Simulation summary

bare NiO(100) surface, reaction Ni(Me2amd)2* + 2 H* (on O) → Ni vacancy holding 2 H + Ni(Me2amd)2(g) (Me2amd = N,N'-dimethylacetamidinate) at a top Ni atom (originally bonded to 5 O), 1.38 nm² surface cell / ωB97M-V//r2SCAN+rVV10 (remark: not checked against measurements; crowded by its periodic images) / ΔE<sub>des</sub> of the etch product: 3.30 eV
atomic C adsorbed on Al/Ni-terminated NiAl(110) precovered with 10.7 O per nm², 0.94 nm² cell / RPBE//rev-vdW-DF2 (remark: the same calculation in rev-vdW-DF2 missed its lab check on clean surfaces; the surface itself rearranges) / formation energy referenced to gas-phase CH<sub>4</sub> and H<sub>2</sub>: 2.57 eV / change in adsorption energy relative to the clean surface (positive = weaker binding): 0.17 eV
CF<sub>4</sub>/r-SnO<sub>2</sub>(110) (clean), not dissociated, surface concentration 0.78E14 cm-2 / r2SCAN+rVV10 (remark: not checked against measurements; depends on the slab's thickness) / adsorption energy (negative if bound): -0.47 eV
SiCl<sub>3</sub> on the (0001) surface of cobalt / optB88-vdW//rev-vdW-DF2 (remark: the same calculation in rev-vdW-DF2 missed its lab check) / ΔE<sub>form</sub> with HCl, SiH<sub>4</sub> and H<sub>2</sub> gases as the energy reference: -3.88 eV
gas-phase reaction V(NtBu)(NH2)3 → V(NtBu)(NH2)2 + NH2 / a collision-limit estimate on ωB97M(2)//PBE0-D3(BJ) (remark: not checked against measurements) / maximum possible log10 k∞ at 200 °C, k∞ in s⁻¹: -18.1 / maximum possible log10 k∞ at 300 °C, k∞ in s⁻¹: -11.7 / maximum possible log10 k∞ at 400 °C, k∞ in s⁻¹: -7.1
Ir(111), with a quarter layer of O in fcc hollows (2×2), band of the antisymmetric Ir-O stretch of O bonded to three Ir (8 modes per cell), 1.0 nm² cell / r2SCAN+rVV10 (remark: not checked against measurements) / IR intensity per cell with the field normal to the surface: 0.0 km/mol
tetragonal Ta-Be compound Ta<sub>2</sub>Be (I4/mcm), (101)-oriented single crystal, current direction [11-1], completely diffuse boundary scattering at the surfaces / r2SCAN + a Boltzmann size-effect model (remark: not checked against measurements; its bulk resistivity comes from a calculation that missed its lab check) / thin-film resistivity at 295 K and 5 nm thickness: 46.7 μΩ cm / thin-film resistivity at 295 K and 10 nm thickness: 39.4 μΩ cm / thin-film resistivity at 295 K and 20 nm thickness: 35.9 μΩ cm
Ta(HCl)(NH<sub>2</sub>) adsorbed on the nitrogen-terminated (10-11) face of epsilon-phase TaN / rev-vdW-DF2 (remark: some starts fell apart, so it may be short-lived) / N–H bond length in the adsorbate: 1.02 Å
h-BN (P6<sub>3</sub>/mmc), Fe<sub>i</sub> defect / r2SCAN+rVV10 / QTAIM charge of the Fe atom with the defect in the +1 charge state: 0.91 e / QTAIM charge of the Fe atom with the defect in the 0 charge state: 0.55 e
reaction V(NH<sub>2</sub>)<sub>2</sub>(g) + e⁻ → V(NH<sub>2</sub>)(g) + NH<sub>2</sub>⁻(g) / CCSD(T)//ωB97X-D3(BJ) (remark: not checked against measurements) / thermochemical threshold at 0 K: 3.18 eV
the gas-phase reaction Al(SH)3 → Al(SH)2 + SH / a collision-limit estimate on CCSD(T)//PBE0-D3(BJ) (remark: not checked against measurements) / maximum possible log10 k∞ at 200 °C, k∞ in s⁻¹: -24.6 / maximum possible log10 k∞ at 300 °C, k∞ in s⁻¹: -17.2 / maximum possible log10 k∞ at 400 °C, k∞ in s⁻¹: -12.1
amorphous AlOF, top Al atom (originally bonded to 4 F and 2 O), in a rebuilt form of the surface, 1.39 nm² cell / r2SCAN+rVV10 (remark: one site of one small amorphous model) / Bader partial charge on the aluminum atom: 2.63 e / d<sub>min</sub>(Al–surface): 1.83 Å
Y in place of Hf paired with a vacancy of O at the 180° domain wall on (010) in polar orthorhombic (Pca21) HfO2, with the tetragonal pattern reversed and the polar layers in register, which is locally Pbca, charge +1, defect at (0, 0, 0) and (0.25, -0.25, -0.25) of the non-polar parent's cell, 3-fold O site, one defect per 53 Å² of wall / r2SCAN+rVV10 (remark: not checked against measurements; the defect partly reverses its neighbours; the defect changes its form as the wall passes; uncorrected for its images' field, which can attract the wall) / magnitude of the energy change of the defect from one domain to the other: 0.108 eV
the gas-phase reaction Zr(vinyl)(NMe2)3 → Zr(NMe2)3 + vinyl / CCSD(T)//PBE0-D3(BJ) (remark: not checked against measurements) / bond dissociation enthalpy (BDE) at 298 K: 346.9 kJ mol⁻¹
bare Mo(110), reaction Mo(NtBu)2(NMe2)2 → Mo(NtBu)2(NMe2)* + NMe2* (Mo(NtBu)2(NMe2)2 = bis(tert-butylimido)bis(dimethylamido)molybdenum) at a full inhibitor layer of pyridine (bound by pyridine → C5H4N* + ½ H2; 4.6 per nm²), 1.54 nm² cell, gas at 10 Pa / transition-state theory on optB88-vdW//r2SCAN+rVV10 (remark: not checked against measurements; from a constrained structure, not a true saddle; with estimated vibrations) / Arrhenius activation energy for reaction from the adsorbed state (250 °C): 4.35 eV / log10 of the surface reaction rate constant relative to the adsorbed state, k in s⁻¹, T = 250 °C: -33.4 / log10 of the probability of reaction per gas-surface collision at 250 °C: -44.7
diamond cubic Si (Fd-3m), interstitial Y, in its lowest form at each charge / DFT-HSE06 (remark: the spin is unsure) / ΔE<sub>form</sub> at ε<sub>vol</sub> = -1.5% (hydrostatic), q = +1, E<sub>F</sub> at VBM: 214 meV / ΔE<sub>form</sub> at ε<sub>vol</sub> = +1.5% (hydrostatic), q = +1, E<sub>F</sub> at VBM: -206 meV / strain-induced change in formation energy of the defect in charge state +1 with the Fermi level at the valence band maximum, most favourable orientation, (001) biaxial strain of -2%: 382 meV / strain-induced change in formation energy of the defect in charge state +1 with the Fermi level at the valence band maximum, most favourable orientation, (001) biaxial strain of +2%: -217 meV / E<sub>form</sub>(ε = -1%) − E<sub>form</sub>(ε = 0), uniaxial σ ∥ [110], q = +1, E<sub>F</sub> = E<sub>V</sub>, lowest-energy orientation: 142 meV / E<sub>form</sub>(ε = +1%) − E<sub>form</sub>(ε = 0), uniaxial σ ∥ [110], q = +1, E<sub>F</sub> = E<sub>V</sub>, lowest-energy orientation: -65 meV
sapphire (Al<sub>2</sub>O<sub>3</sub>), W<sub>Al</sub> defect, neutral defect with 3 unpaired electrons, concentration 1 × 10²⁰ cm⁻³, T = 300 K, RTA / PBEsol (partly with r2SCAN force constants) + T-matrix and Boltzmann transport (remark: the same calculation in r2SCAN missed its lab check; leaves out scattering by the defect's spin or reorientation; may not be converged in the phonon mesh) / phonon frequency at 50% thermal conductivity accumulation: 5.3 THz / phonon mean free path (MFP) at which cumulative κ reaches 50% of the total: 24 nm
the gas-phase reaction WCl5I → WCl5 + I / CCSD(T)//PBE0-D3(BJ) (remark: spin-orbit coupling is treated only roughly) / bond dissociation enthalpy (BDE) at 298 K: 63.7 kJ mol⁻¹
an α-In2Se3-type monolayer of In2Se3, at -4% biaxial strain, uniform polarization reversal at fixed lattice / DFT (LDA) (remark: not checked against measurements; rough) / barrier out of a deeper well on the path: 134 meV per 5-atom cell
interstitial O in amorphous In-Ga-O with an In/Ga atomic ratio of 1/2, at a site where it rests at charge 0 as a peroxide ion, with O bonded to Ga at 1.82 Å, and O bonded to Ga at 1.81 Å, Ga at 2.22 Å, Fermi level at the conduction band minimum, against ½O2 / HSE06 (relaxed in HSE06) (remark: a learned potential made the glass; not checked against measurements, and a related check on crystals missed; one site in one model) / formation energy in charge state 0: 1.19 eV
gaseous W(O)Me2⁻, doublet, anion of: dimethyloxotungsten / ωB97M-V//ωB97X-D3(BJ) / ΔE<sub>el</sub>(doublet → quartet): 0.42 eV
HCOOH* → COOH* + H* on Rh(111) already carrying 3.0 × 10¹⁴ CH<sub>2</sub>CHCH<sub>2</sub>/cm², surface cell area 1.01 nm² / optB88-vdW//rev-vdW-DF2 (remark: not checked against measurements) / reaction energy relative to isolated adsorbed species, without coadsorbate interactions: -0.70 eV
monoclinic ordered Hf<sub>0.5</sub>Zr<sub>0.5</sub>O<sub>2</sub> (Pc), Li<sub>i</sub> defect, ordered alloy, lowest-energy configuration along the migration path / DFT-PBEsol (remark: a rival form or path lies close; not checked against measurements) / relaxation volume for q = +1, E<sub>F</sub> at the VBM: 4.5 Å³ / trace of the relaxation volume tensor for q = +1, E<sub>F</sub> at the CBM: 6.7 Å³
non-crystalline Al<sub>2</sub>SiO<sub>5</sub>, one N2 molecule, lowest-energy solute site in one amorphous cell, centred 2.6 Å from the nearest atom of the solute-free host, minimum solute–host separation r(N–O) = 2.67 Å / r2SCAN+rVV10 (remark: not checked against measurements; a learned potential made the glass) / solution energy (relative to the free gas, negative if bound): 0.07 eV / E<sub>sol</sub>(with ZPE) − E<sub>sol</sub>(without ZPE): 0.05 eV
antiparallel bilayer of boron phosphide on MoS2 with its upper layer shifted 1/6 of the cell's long diagonal from AbA Ac stacking, sites lettered from the bottom, anions in capitals, strained to a common lattice, AbA Ba is at 1/3 / r2SCAN+rVV10 (remark: not checked against measurements) / energy relative to AbA Ba stacking: 11.72 meV per unit cell / interlayer distance between facing atomic planes: 3.629 Å / out-of-plane potential difference (top minus bottom, in vacuum): 137.5 mV
wurtzite GaN doped with Ca on 6.25% of cation sites and charge-compensated by vacancies on 2.08% of the N sites, fully relaxed, single Ga<sub>45</sub>Ca<sub>3</sub>N<sub>47</sub> SQS, single domain / DFT-PBEsol (remark: not checked against measurements) / elastic modulus C11: 291 GPa / elastic modulus C12: 113 GPa / elastic modulus C13: 90 GPa / elastic modulus C33: 314 GPa / elastic modulus C44: 78 GPa
gas-phase DI channel e⁻ + BaI<sub>2</sub> → 2e⁻ + BaI⁺ + I / CCSD(T)//ωB97X-D3(BJ) (remark: not checked against measurements) / thermochemical threshold at 0 K: 8.78 eV
gas-phase reaction e + MoH<sub>4</sub> → MoH<sub>3</sub> + H⁺ + 2e / CCSD(T)//ωB97X-D3(BJ) (remark: not checked against measurements) / thermochemical threshold at 0 K: 16.05 eV
the gas-phase dissociative electron attachment e⁻ + WSCl2 → WCl2⁻ + S / B2GP-PLYP-D3(BJ)//ωB97X-D3(BJ) (remark: not checked against measurements; a ground state's spin is unsure) / thermochemical threshold at 0 K: 3.73 eV
reaction Ru(C6H6)(tmm)(g) + 4 CH3CH(CH3)OH(g) → Ru(s) + 4 CH3C(CH3)O(g) + 5 C2H4(g), tmm: trimethylenemethane / ωB97M-V with measured sublimation enthalpies (remark: this method missed its lab check) / ΔH(298 K) of reaction: 1.55 eV
P2O5-SiO2 glass with an atomic ratio Si:P of 8:1 (model composition Si<sub>32</sub>P<sub>4</sub>O<sub>74</sub>), one H2O molecule, diffusion bottleneck of a single cell, in an Si7P2O9 ring, centered 2.13 Å from the closest atom of the guest-free glass, closest contact d(H–O) = 1.72 Å / r2SCAN+rVV10 (remark: the glass is a bond-switching model) / distance covered in the barrier-crossing hop: 3.6 Å / largest shift in position of a glass atom from before to after the hop: 0.6 Å / single-hop migration barrier from the shallower site (coarser settings): 0.28 eV / saddle-point energy of that single hop relative to its lower-energy endpoint (lower-precision settings): 0.56 eV
Heusler MgNi2In (Fm-3m), r2SCAN structure / HSE06 + Boltzmann transport with a constant mean free path (remark: not checked against measurements) / relative resistivity change in a transverse magnetic field (orbital effect, averaged over three axes, B times mean free path of 100 T nm): 1.2 % / relative resistivity change in a transverse magnetic field (orbital effect, averaged over three axes, B times mean free path of 1000 T nm): 24 % / ordinary (orbital) longitudinal magnetoresistance averaged over three axes at a field–mean-free-path product of 100 T nm: 0.15 % / ordinary (orbital) longitudinal magnetoresistance averaged over three axes at a field–mean-free-path product of 1000 T nm: 4.4 %